Relaxed structures from a DFT study of Cu on Zn's site at the S core of the 30° Shockley partial in ZnS (F-43m)

They can include metastable forms and reference structures, such as a clean host or a free molecule. Learned potentials proposed many of the starting structures, and made any amorphous part.

The defect in the dipole's cell (CuS288Zn287, charge +1), relaxed in r2SCAN:
576
Lattice="20.4859 -18.6917 0.9476 19.2474 18.6917 -1.1336 0 0 15.2456" pbc="T T T"
Zn 12.67 9.683 -0.46
Zn 25.902 9.771 -0.532
S 12.693 12.04 -0.46
S 25.897 12.082 -0.496
S 21.556 5.837 -0.362
Zn 17.115 6.59 -0.361
Zn 23.735 6.643 -0.424
S 17.103 8.928 -0.398
S 23.715 8.962 -0.445
Zn 19.304 9.716 -0.395
S 19.316 12.05 -0.378
Zn 14.911 12.803 -0.389
Zn 21.518 12.85 -0.409
Zn 21.616 3.512 -0.276
S 21.555 15.18 -0.345
Zn 17.181 15.941 -0.302
S 17.442 -0.395 -0.058
S 24.025 -0.399 -0.067
Zn 19.612 0.393 -0.081
Zn 26.154 0.444 -0.102
S 22.009 -3.499 0.101
Zn 17.57 -2.722 0.099
Zn 24.203 -2.739 0.119
S 15.392 -3.507 0.177
S 28.752 -3.444 0.22
Zn 28.74 -5.831 0.308
Zn 11.001 -2.744 0.294
S 13.261 -6.628 0.363
Zn 8.85 -5.832 0.54
Zn 30.992 -2.776 0.539
S 8.83 -3.525 0.606
S 35.443 -3.541 0.626
Zn 4.513 -2.696 0.726
S 4.585 -0.364 0.841
S 31.181 -0.396 0.807
S 37.776 -0.409 0.761
Zn 35.609 0.386 0.804
Zn 8.994 0.342 0.871
Zn 2.42 0.417 0.911
S 35.749 2.716 0.983
Zn 4.838 3.527 1.078
Zn 31.472 3.612 1.113
S 9.329 2.668 1.211
S 31.448 5.908 1.181
Zn 7.123 6.597 1.237
Zn 29.257 0.634 1.317
S 29.256 2.879 1.347
S 11.563 5.763 1.414
Zn 27.02 6.695 1.353
S 27.012 8.999 1.364
Zn 24.806 12.871 1.42
Zn 11.572 3.386 1.459
S 24.853 5.861 1.479
Zn 13.767 6.554 1.495
Zn 20.433 6.612 1.541
S 13.778 8.909 1.454
S 20.413 8.942 1.51
Zn 15.986 9.688 1.504
Zn 22.606 9.741 1.466
S 16.01 12.033 1.517
S 22.61 12.066 1.49
Zn 18.22 12.822 1.532
S 16.117 2.713 1.612
S 22.733 2.719 1.64
Zn 18.305 3.492 1.637
Zn 24.884 3.547 1.557
S 18.242 5.825 1.552
S 18.268 15.16 1.596
Zn 20.481 15.966 1.573
S 20.719 -0.397 1.843
S 27.328 -0.382 1.83
Zn 16.284 0.384 1.814
Zn 22.888 0.396 1.82
S 14.111 -0.392 1.857
S 23.09 -15.939 2.02
S 18.68 -3.499 2.017
S 25.361 -3.488 2.041
Zn 20.869 -2.728 1.992
Zn 18.713 -15.172 2.059
S 18.768 -12.84 2.129
S 25.378 -12.822 2.114
Zn 20.977 -12.053 2.102
S 20.992 -9.716 2.122
Zn 23.199 -8.945 2.127
S 23.191 -6.6 2.093
Zn 18.746 -5.83 2.096
Zn 25.396 -5.844 2.129
Zn 27.569 -2.751 2.088
Zn 14.247 -2.716 2.063
Zn 14.41 -12.02 2.216
S 27.626 -9.734 2.189
Zn 16.586 -8.928 2.171
S 16.551 -6.603 2.159
S 29.852 -6.609 2.232
S 12.088 -3.527 2.213
S 14.385 -9.705 2.259
Zn 29.84 -8.981 2.282
Zn 12.143 -5.832 2.261
Zn 9.968 -8.925 2.385
S 9.95 -6.618 2.429
Zn 32.076 -5.882 2.388
S 32.113 -3.518 2.448
Zn 34.354 -2.769 2.534
Zn 7.78 -2.699 2.544
S 5.578 -3.501 2.621
S 7.829 -0.385 2.733
S 34.484 -0.42 2.697
Zn 32.355 0.433 2.735
Zn 38.892 0.395 2.675
S 1.335 -0.387 2.819
Zn 5.687 0.42 2.752
Zn 34.7 3.531 2.897
S 32.484 2.743 3.001
S 5.929 2.753 2.991
Zn 8.185 3.468 3.08
Zn 30.35 6.691 3.101
S 8.22 5.824 3.157
S 28.144 5.934 3.247
Zn 28.119 3.647 3.265
Zn 10.447 6.553 3.301
S 10.458 8.921 3.255
Zn 25.897 9.765 3.28
S 25.89 12.076 3.316
S 12.766 2.687 3.412
S 14.911 5.813 3.414
S 21.55 5.832 3.45
Zn 17.112 6.588 3.45
Zn 23.729 6.638 3.388
S 17.102 8.926 3.414
S 23.711 8.958 3.367
Zn 12.67 9.681 3.352
Zn 19.302 9.714 3.416
S 12.693 12.039 3.351
S 19.317 12.049 3.434
Zn 14.912 12.802 3.422
Zn 21.52 12.848 3.404
S 26.008 2.749 3.467
Zn 14.959 3.473 3.495
Zn 21.607 3.506 3.537
S 21.561 15.179 3.469
Zn 17.182 15.94 3.507
S 19.43 2.713 3.559
S 24.025 -0.402 3.736
Zn 19.574 0.385 3.727
Zn 26.153 0.443 3.705
S 10.946 -0.516 3.782
S 17.391 -0.392 3.752
Zn 12.998 0.372 3.791
Zn 22.006 -15.167 3.933
S 22.008 -3.502 3.904
Zn 17.542 -2.719 3.908
Zn 24.203 -2.742 3.927
S 19.788 -15.961 3.957
S 22.068 -12.829 4.004
Zn 24.285 -12.057 4.022
Zn 17.687 -12.05 4.04
S 24.308 -9.71 4.037
Zn 19.888 -8.943 4.028
S 19.866 -6.609 3.999
S 26.529 -6.593 4.046
Zn 22.064 -5.841 3.992
S 15.355 -3.491 3.986
S 28.752 -3.443 4.032
S 15.48 -12.839 4.105
S 17.686 -9.722 4.066
Zn 26.522 -8.954 4.087
Zn 15.429 -5.817 4.061
Zn 28.74 -5.831 4.12
Zn 13.277 -8.91 4.169
S 13.236 -6.592 4.181
Zn 11.006 -2.728 4.176
S 11.079 -9.695 4.279
Zn 8.844 -5.848 4.352
S 8.834 -3.545 4.424
S 35.444 -3.543 4.436
Zn 30.992 -2.775 4.351
Zn 4.522 -2.705 4.548
S 31.179 -0.396 4.617
S 37.775 -0.41 4.567
Zn 9.069 0.393 4.649
Zn 35.609 0.388 4.612
S 4.626 -0.372 4.679
Zn 2.45 0.409 4.734
S 35.75 2.717 4.792
Zn 4.838 3.515 4.905
Zn 31.47 3.61 4.923
S 9.306 2.712 5.01
S 31.446 5.905 4.99
Zn 29.254 0.632 5.127
Zn 7.119 6.604 5.059
S 29.255 2.877 5.157
S 11.56 5.764 5.23
Zn 27.021 6.693 5.164
S 27.013 8.997 5.175
Zn 24.809 12.871 5.237
Zn 11.555 3.39 5.26
S 24.853 5.86 5.289
Zn 13.766 6.55 5.309
S 13.776 8.905 5.267
S 20.41 8.939 5.321
Zn 15.984 9.684 5.316
Zn 22.603 9.74 5.279
S 16.008 12.03 5.328
S 22.611 12.066 5.303
Zn 18.218 12.818 5.343
S 16.102 2.703 5.426
S 22.735 2.718 5.448
Zn 24.885 3.545 5.367
S 18.235 5.818 5.364
Zn 20.427 6.608 5.353
S 18.263 15.157 5.405
Zn 20.476 15.962 5.383
Zn 18.293 3.485 5.452
S 20.728 -0.401 5.631
S 27.325 -0.383 5.639
Zn 22.893 0.395 5.621
Zn 16.268 0.376 5.661
S 23.093 -15.945 5.836
S 18.683 -3.505 5.809
Zn 20.87 -2.732 5.794
S 14.086 -0.399 5.761
Zn 18.715 -15.172 5.869
S 18.767 -12.84 5.939
S 25.38 -12.831 5.93
Zn 20.977 -12.054 5.913
S 20.991 -9.716 5.933
Zn 23.199 -8.947 5.94
S 23.189 -6.602 5.904
Zn 18.747 -5.835 5.899
Zn 25.395 -5.848 5.943
S 25.36 -3.491 5.851
Zn 27.567 -2.753 5.9
Zn 14.25 -2.719 5.903
Zn 14.41 -12.029 6.018
S 27.624 -9.73 6.004
Zn 16.587 -8.935 5.974
S 16.554 -6.612 5.952
S 29.852 -6.609 6.044
S 14.388 -9.716 6.051
Zn 29.84 -8.981 6.095
Zn 12.132 -5.816 6.108
S 12.071 -3.493 6.12
Zn 9.97 -8.93 6.199
S 9.948 -6.622 6.245
Zn 32.076 -5.883 6.199
S 32.113 -3.518 6.259
Zn 34.354 -2.769 6.344
S 5.594 -3.499 6.442
Zn 7.806 -2.718 6.361
S 7.955 -0.392 6.532
S 34.484 -0.42 6.506
Zn 32.355 0.432 6.546
Zn 38.885 0.396 6.48
S 1.324 -0.391 6.619
Zn 5.767 0.397 6.592
Zn 34.699 3.53 6.707
S 5.942 2.737 6.81
S 32.483 2.742 6.811
Zn 8.184 3.478 6.914
Zn 30.348 6.682 6.912
S 8.22 5.829 6.976
Zn 28.118 3.642 7.076
S 28.141 5.929 7.058
Zn 10.446 6.554 7.118
S 10.457 8.921 7.067
Zn 25.898 9.76 7.091
S 25.891 12.07 7.132
S 12.722 2.629 7.229
S 14.896 5.785 7.228
Zn 23.732 6.638 7.197
S 17.094 8.915 7.225
S 23.711 8.956 7.178
Zn 12.669 9.681 7.164
Zn 19.296 9.707 7.228
S 12.692 12.039 7.162
S 19.311 12.042 7.245
Zn 14.91 12.801 7.233
Zn 21.514 12.843 7.216
S 26.007 2.748 7.277
Zn 14.931 3.438 7.309
Zn 21.616 3.509 7.345
S 21.553 5.834 7.259
Zn 17.098 6.573 7.262
S 21.55 15.173 7.278
Zn 17.18 15.939 7.317
S 19.442 2.715 7.364
S 17.46 -0.405 7.538
S 24.023 -0.402 7.544
Zn 19.625 0.39 7.525
Zn 26.152 0.442 7.515
Zn 22.007 -15.168 7.748
S 22.006 -3.5 7.712
Zn 17.572 -2.732 7.713
Zn 24.201 -2.741 7.736
Zn 12.987 0.337 7.712
S 19.788 -15.961 7.769
S 22.068 -12.829 7.816
Zn 17.685 -12.051 7.85
Zn 24.287 -12.061 7.839
Zn 19.885 -8.942 7.837
S 19.863 -6.608 7.807
Zn 22.062 -5.84 7.801
S 15.398 -3.526 7.783
S 28.751 -3.445 7.843
S 15.478 -12.841 7.913
S 17.683 -9.722 7.875
S 24.307 -9.713 7.85
Zn 26.524 -8.963 7.909
S 26.528 -6.599 7.861
Zn 15.448 -5.847 7.866
Zn 28.738 -5.833 7.933
Zn 13.286 -8.956 7.968
S 13.263 -6.646 7.971
S 11.078 -9.706 8.091
Zn 11.02 -2.821 8.111
Zn 8.846 -5.862 8.172
S 35.442 -3.543 8.247
Zn 30.991 -2.776 8.162
S 8.832 -3.559 8.254
Zn 4.51 -2.707 8.362
S 31.179 -0.397 8.429
S 37.773 -0.41 8.376
Zn 35.607 0.387 8.423
S 4.599 -0.379 8.46
Zn 2.436 0.411 8.527
Zn 8.877 0.363 8.576
S 35.747 2.717 8.603
S 11.019 -0.562 8.702
Zn 4.85 3.504 8.73
Zn 31.47 3.606 8.734
S 9.297 2.682 8.822
S 31.446 5.901 8.803
Zn 29.253 0.63 8.938
Zn 7.131 6.571 8.902
S 29.254 2.875 8.969
S 11.557 5.754 9.04
Zn 27.02 6.689 8.976
S 27.009 8.992 8.988
Zn 11.549 3.378 9.091
S 24.852 5.859 9.101
Zn 13.761 6.546 9.121
S 13.774 8.902 9.076
S 20.41 8.939 9.132
Zn 15.982 9.683 9.127
Zn 22.603 9.734 9.09
S 16.006 12.029 9.139
S 22.602 12.056 9.115
Zn 24.798 12.856 9.05
S 16.128 2.708 9.229
Zn 24.888 3.546 9.179
S 18.242 5.826 9.173
Zn 20.434 6.611 9.162
Zn 18.215 12.818 9.154
S 18.26 15.157 9.216
Zn 20.472 15.964 9.193
S 22.738 2.72 9.26
Zn 18.314 3.497 9.256
Zn 16.411 0.393 9.449
Zn 22.902 0.397 9.436
S 14.284 -0.443 9.52
S 20.738 -0.396 9.451
S 27.323 -0.383 9.451
S 23.096 -15.946 9.648
S 18.694 -3.505 9.626
Zn 20.879 -2.728 9.608
Zn 18.712 -15.171 9.68
S 18.764 -12.839 9.749
S 25.383 -12.839 9.743
Zn 20.974 -12.052 9.723
S 20.987 -9.714 9.743
Zn 23.195 -8.945 9.75
S 23.186 -6.599 9.714
Zn 18.752 -5.836 9.713
S 25.357 -3.489 9.662
Zn 14.32 -2.766 9.709
Zn 27.566 -2.753 9.711
Zn 14.411 -12.038 9.832
S 27.626 -9.751 9.824
Zn 16.588 -8.942 9.788
S 16.56 -6.619 9.77
Zn 25.393 -5.845 9.752
S 14.39 -9.727 9.868
Zn 29.836 -8.985 9.909
S 29.849 -6.613 9.855
Zn 12.171 -5.949 9.913
S 12.19 -3.657 9.915
Zn 9.965 -8.942 10.014
Zn 32.074 -5.885 10.011
S 9.953 -6.637 10.063
S 32.111 -3.52 10.07
Zn 34.353 -2.77 10.155
Zn 7.741 -2.676 10.157
S 5.557 -3.525 10.254
S 34.484 -0.42 10.317
Zn 38.883 0.396 10.289
S 1.322 -0.389 10.424
S 7.81 -0.426 10.407
Zn 5.713 0.378 10.4
Zn 32.354 0.43 10.358
Zn 34.699 3.528 10.52
S 5.94 2.724 10.633
S 32.483 2.74 10.624
Zn 30.349 6.678 10.725
Zn 8.226 3.346 10.793
S 8.231 5.753 10.805
Zn 28.119 3.642 10.889
S 28.142 5.928 10.871
Zn 10.435 6.54 10.93
S 10.454 8.911 10.877
Zn 25.904 9.771 10.904
S 25.905 12.082 10.941
S 12.787 2.675 11.028
S 14.917 5.813 11.035
Zn 23.736 6.643 11.01
S 17.101 8.927 11.036
S 23.717 8.962 10.99
Zn 12.665 9.677 10.974
Zn 19.302 9.713 11.039
S 12.69 12.036 10.973
Zn 14.909 12.8 11.044
Zn 21.513 12.846 11.027
S 26.008 2.748 11.09
Zn 14.975 3.475 11.112
S 21.557 5.839 11.071
Zn 17.116 6.59 11.072
S 19.312 12.047 11.057
S 21.542 15.174 11.092
Zn 17.179 15.94 11.129
S 19.448 2.72 11.177
Zn 21.621 3.515 11.157
S 11.024 -0.476 11.298
Zn 26.155 0.443 11.329
S 17.482 -0.399 11.381
S 24.026 -0.4 11.361
Zn 13.158 0.37 11.371
Zn 19.643 0.397 11.354
S 22.009 -3.498 11.528
Zn 17.595 -2.727 11.534
Zn 24.203 -2.739 11.55
S 19.784 -15.96 11.579
Zn 22.002 -15.166 11.554
S 22.064 -12.827 11.625
Zn 24.282 -12.058 11.643
S 19.864 -6.607 11.623
Zn 22.063 -5.838 11.614
S 15.426 -3.53 11.618
S 15.478 -12.843 11.73
Zn 17.684 -12.051 11.663
S 17.683 -9.723 11.692
S 24.304 -9.71 11.658
Zn 26.521 -8.958 11.714
Zn 19.885 -8.941 11.65
S 26.526 -6.596 11.67
Zn 15.46 -5.852 11.687
Zn 28.738 -5.832 11.743
S 28.75 -3.444 11.654
Zn 13.295 -8.977 11.796
S 13.284 -6.671 11.813
Zn 11.053 -2.775 11.755
S 11.081 -9.71 11.905
Zn 8.856 -5.818 11.98
S 8.854 -3.514 12.039
Zn 30.991 -2.776 11.974
S 35.441 -3.544 12.059
Zn 4.5 -2.705 12.169
S 31.18 -0.397 12.242
S 37.773 -0.409 12.188
Zn 35.607 0.388 12.234
S 4.563 -0.377 12.29
Zn 2.409 0.416 12.346
S 35.746 2.717 12.417
Zn 4.837 3.518 12.52
Zn 31.47 3.606 12.547
S 31.447 5.901 12.617
S 9.404 2.567 12.681
Zn 7.128 6.583 12.68
Zn 29.255 0.63 12.753
S 29.255 2.875 12.783
S 11.575 5.775 12.846
Zn 27.023 6.695 12.788
S 27.015 8.999 12.799
Zn 11.568 3.404 12.887
S 24.855 5.863 12.913
Zn 13.776 6.56 12.929
S 13.78 8.913 12.888
S 20.415 8.944 12.944
Zn 15.987 9.69 12.939
Zn 22.608 9.743 12.9
S 22.612 12.067 12.924
Zn 24.809 12.873 12.853
Cu 9.744 0.17 13.03
S 16.128 2.716 13.044
Zn 24.889 3.549 12.991
S 18.246 5.829 12.985
Zn 20.437 6.615 12.975
S 16.008 12.034 12.951
Zn 18.217 12.821 12.966
S 18.259 15.159 13.03
Zn 20.47 15.966 13.007
S 22.739 2.722 13.073
Zn 18.315 3.497 13.07
S 14.196 -0.413 13.308
S 20.743 -0.395 13.278
S 27.324 -0.382 13.265
Zn 16.353 0.395 13.259
Zn 22.906 0.4 13.255
Zn 20.884 -2.727 13.427
S 23.086 -15.941 13.458
Zn 18.71 -15.17 13.491
S 25.378 -12.827 13.549
Zn 20.973 -12.051 13.534
S 23.186 -6.598 13.527
Zn 18.755 -5.835 13.531
S 18.7 -3.504 13.452
S 25.358 -3.487 13.475
Zn 27.567 -2.752 13.523
Zn 14.295 -2.739 13.503
S 18.764 -12.838 13.563
S 20.987 -9.713 13.556
S 27.626 -9.744 13.625
Zn 16.591 -8.94 13.607
Zn 23.195 -8.943 13.56
S 16.565 -6.617 13.595
Zn 25.393 -5.844 13.563
Zn 14.414 -12.041 13.651
S 14.396 -9.731 13.696
Zn 29.838 -8.985 13.716
S 29.851 -6.612 13.665
Zn 12.158 -5.872 13.702
S 12.138 -3.565 13.653
Zn 9.97 -8.927 13.821
Zn 32.075 -5.884 13.822
S 9.956 -6.619 13.867
S 32.113 -3.52 13.881
Zn 34.355 -2.769 13.968
Zn 7.775 -2.669 13.965
S 5.58 -3.501 14.055
S 34.486 -0.42 14.131
Zn 38.875 0.397 14.105
S 1.312 -0.388 14.247
S 7.807 -0.371 14.176
Zn 5.685 0.445 14.175
Zn 32.357 0.431 14.17
Zn 34.7 3.53 14.335
S 32.484 2.742 14.437
S 5.95 2.766 14.426
Zn 8.243 3.43 14.497
Zn 30.35 6.687 14.535
S 8.232 5.8 14.593
Zn 28.119 3.646 14.7
S 28.143 5.932 14.683
Zn 10.449 6.551 14.733
S 10.459 8.921 14.688
S 12.775 2.69 14.841
S 14.915 5.813 14.848
S 10.885 -0.484 14.947
S 26.008 2.75 14.903
Zn 14.97 3.473 14.93
S 19.442 2.719 14.991
Zn 13.012 0.378 15.161
S 19.781 -15.96 15.391
Zn 21.998 -15.163 15.365
S 22.065 -12.825 15.436
S 19.865 -6.606 15.441
Zn 22.064 -5.838 15.429
S 15.48 -12.84 15.549
Zn 24.282 -12.054 15.451
Zn 17.686 -12.049 15.478
S 17.685 -9.721 15.509
S 24.306 -9.707 15.468
Zn 26.522 -8.956 15.519
Zn 19.887 -8.941 15.465
S 26.528 -6.594 15.479
Zn 15.446 -5.83 15.496
Zn 13.286 -8.94 15.602
S 11.08 -9.7 15.714
